## hydroxylated (0001) surface of wurtzite ZnO with 5.6 bridging OH groups per nm², surface Zn atom (bonded to 3 O, and to C of the adsorbate; 1.1 Å below the adsorbate-free surface's top heavy atom) beside intact adsorbed C2H4, 0.92 nm⁻² coverage
PBEsol ΔSCF on r²SCAN+rVV10 geometries results
remark: the slab has an unscreened polarization field; the slab's own field lowers the top's lines by roughly 0.2 eV against the substrate's; its calibration, in a metal, may not carry over; a bond of the surface opens
Zn 2p3/2 binding energy (referenced to the vacuum level of the adsorbate-free surface, calibrated to one measured line): 1023.77 eV

## buckled-dimer Si₀.₅Ge₀.₅(100)p(2×2) surface without adsorbates, Zn atom (in C2H5Zn; bonded to C, and to Ge of the surface) of reacted ZnEt2 (split into C2H5Zn (on Ge) and C2H5 (on Si)), 0.82 nm⁻² coverage
r²SCAN ΔSCF on r²SCAN+rVV10 geometries results
remark: its lab check passed, but had no case like this; one random arrangement of the alloy; its calibration, in a metal, may not carry over; other products may be lower
Zn 2p3/2 binding energy (referenced to the vacuum level of the adsorbate-free surface, calibrated to one measured line): 1027.47 eV

## Si(100)-(2×1) with the dangling bond of every dimer atom saturated by one Cl, Zn atom (in CH3Zn; bonded to C, and to Cl of the surface) of reacted ZnMe2 (split into CH3ClZn (with Cl from the slab, with no bond to the surface) and CH3 (on Si)), 0.85 nm⁻² coverage
HSE06 ΔSCF on r²SCAN+rVV10 geometries results
remark: its lab check passed, but had no case like this; its calibration, in a metal, may not carry over; other products may be lower
Zn 2p3/2 binding energy (referenced to the vacuum level of the adsorbate-free surface, calibrated to one measured line): 1028.56 eV

## amorphous InGaZnO₄ with 6.9 OH groups/nm², surface Zn atom (bonded to 4 O; 2.6 Å below the adsorbate-free surface's top heavy atom) beside the adsorbed product of the step O-H* + O-AlEt2* → (O)2AlEt* + C2H6 (earlier: AlEt3 monomer binds at O-H and loses Et as C2H6), 0.86 nm⁻² coverage
PBEsol ΔSCF on r²SCAN+rVV10 geometries results
remark: its lab check passed, but had no case like this; one small patch, and a learned potential made the glass; the surface is metastable, as it has a lower form; its calibration, in a metal, may not carry over; the product may have lower forms
Zn 2p3/2 binding energy (referenced to the vacuum level of the adsorbate-free surface, calibrated to one measured line): 1025.87 eV